First-principles data

When BeGa2Se4 (No. 121) is calculated with r2SCAN, the theoretical density is 4.90 g/cc, the energy relative to competing phases is -10 meV per atom and the cohesion energy is 3.58 eV/atom.

We ran r²SCAN+rVV10 on CaAl2P2 (No. 166) and found that its theoretical density is 2.45 g/cc, its energy relative to competing phases is 30 meV per atom and its cohesion energy is 4.25 eV/atom.

When NaLaMgWO6 (R3) is calculated with r2SCAN, the theoretical density is 6.47 g/cc, the energy relative to competing phases is 33 meV per atom and the cohesion energy is 6.05 eV/atom.

We ran r²SCAN+rVV10 on Rb2Cu2TiSe4 (No. 21) and found that its theoretical density is 4.86 g/cc, its energy relative to competing phases is -71 meV per atom and its cohesion energy is 3.97 eV/atom.

We ran r2SCAN on MoO2Cl2·H2O (No. 11) and found that its theoretical density is 2.87 g/cc and its cohesion energy is 4.09 eV/atom.

We ran r²SCAN+rVV10 on CsRbI3 (No. 8) and found that its theoretical density is 3.89 g/cc, its energy relative to competing phases is 85 meV per atom, its cohesion energy is 2.54 eV/atom and its total DOS at the Fermi energy is 0.09 per eV per atom.

When LaBi3S6 (No. 26) is calculated with r²SCAN+rVV10, the theoretical density is 6.33 g/cc, the energy relative to competing phases is 23 meV per atom and the cohesion energy is 3.99 eV/atom.

When tetragonal double perovskite Cs2AgAuCl6 is calculated with r2SCAN, the theoretical density is 4.37 g/cc, the energy relative to competing phases is -19 meV per atom and the cohesion energy is 2.87 eV/atom.

When BaSr2UN4 (No. 42) is calculated with r2SCAN, the theoretical density is 6.75 g/cc, the energy relative to competing phases is 19 meV per atom and the cohesion energy is 4.99 eV/atom.

We ran r²SCAN+rVV10 on Li4ZnAs2 (No. 31) and found that its theoretical density is 3.75 g/cc and its cohesion energy is 2.76 eV/atom.

We ran r²SCAN+rVV10 on BaTaS3 (No. 194) and found that its theoretical density is 5.94 g/cc, its cohesion energy is 5.74 eV/atom and its total DOS at the Fermi energy is 0.22 per eV per atom. Experiment gives BaTaS3 (P63/mmc) a density of 5.8 g/cm³ (hexagonal, BaVS3 type).

When La2AlSiH3 (Pm) is calculated with r2SCAN, the theoretical density is 4.93 g/cc, the energy relative to competing phases is 6 meV per atom, the cohesion energy is 4.01 eV/atom and the total DOS at the Fermi energy is 0.11 per eV per atom.